Calculated properties

| compound | space group | case | expt. | theory | remark | result |
|---|---|---|---|---|---|---|
| CrReO₆ | P2₁/m, No. 11 | - | - | r²SCAN+rVV10 | doubtful | density of states within about 0.4 eV of the Fermi energy 0.247 states/eV per atom |
| V5B2Si | I4/mcm | Nb substituting for V (14-fold site), 10% Nb | - | DFT (PBEsol) | - | density of states within about 0.4 eV of the Fermi energy 0.499 states/eV per atom |
| C14 Laves phase LuOs₂ | - | - | - | DFT (r2SCAN) | - | density of states within about 0.4 eV of the Fermi energy 0.852 states/eV per atom |
| bcc Fe | Im-3m | - | ordered moment = 2.18 μB (for Fe, spin moment, 3d plus 4s, neutron diffraction) | WC | - | density of states within about 0.4 eV of the Fermi energy 0.916 states/eV per atom; DOS spin polarization near E_F 29.98 %; largest local magnetic moment (spin contribution) 2.245 μ_B |
| FeCo₃Ni₃Ge | P4mm, No. 99 | Cr replacing Fe (Cr_Fe), 1 out of 4 | - | DFT (r2SCAN) | - | density of states within about 0.4 eV of the Fermi energy 0.755 states/eV per atom; DOS spin polarization near E_F -39.13 %; total magnetic moment per cell 32.54 μ_B; largest local magnetic moment (spin contribution) 2.982 μ_B |
| WAl₁₂ | Im-3, No. 204 | neutral interstitial H (Hᵢ), 26 atoms per supercell | - | DFT (PBE) | - | density of states within about 0.4 eV of the Fermi energy 0.287 states/eV per atom |
| ordered Zr₀.₅Ti₀.₅N | P4/mmm, No. 123 | neutral vacancy on the Ti sublattice (V_Ti), 32 atoms per supercell | - | DFT (r2SCAN) | - | density of states within about 0.4 eV of the Fermi energy 0.399 states/eV per atom |
| shandite-type Rh₃Pb₂Se₂ | - | neutral Rh-on-Pb antisite defect (Rh_Pb) (6-fold site), 28 atoms per supercell | - | DFT (r2SCAN) | - | density of states within about 0.4 eV of the Fermi energy 0.466 states/eV per atom |